Calculated properties

The reaction CHO2* → H* + CO2 at a full inhibitor layer of HCOOH (bound by HCOOH → CHO2* + ½ H2; 6.7 per nm²) on clean Cu(111) surface (simulation cell cross-section 1.48 nm²) was studied in r2SCAN+rVV10 (remark: other bonds change too), where its d$_{TS}$(C–H) of the bond cleaved in the reaction equals 1.53 Å, its O-Cu interatomic distance at the TS geometry (shorter of two bonds broken in the reaction) equals 2.09 Å, its oxygen–copper distance in the transition state for the longer of the two such bonds broken in the reaction equals 3.63 Å, its lower bound on ν$_{imag}$ of the transition state equals 638 1/cm and its zero-point energy (ZPE) correction to the activation barrier equals -0.18 eV.
Within r2SCAN, an In atom (neighbours O at 2.01, 2.11, 2.22, 2.34 and 2.37 Å; nearest metal Ga at 2.94 Å; 2.32 Å from the defect) at an O vacancy (charge +1; the missing O was bonded to 3 In and 1 Ga; nearest metals Ga at 1.9 Å, In at 2.3 Å, In at 2.6 Å, In at 2.6 Å and Ga at 3.2 Å) in amorphous oxide with a metal composition of In:Ga:Zn = 1:4:1 (remark: not checked against measurements; a learned potential made the glass; this method's Ga and In couplings were 30 to 70% too small in two measured radicals; the isotropic part lacks core polarization; this form is never the stable one in HSE06) is found to have a ¹¹⁵In isotropic hyperfine coupling constant of 766 MHz, a smallest-magnitude principal value of the ¹¹⁵In hyperfine tensor of 746 MHz, an intermediate-magnitude principal value of the ¹¹⁵In hyperfine tensor of 748 MHz and a largest-magnitude eigenvalue of the In-115 hyperfine matrix of 803 MHz.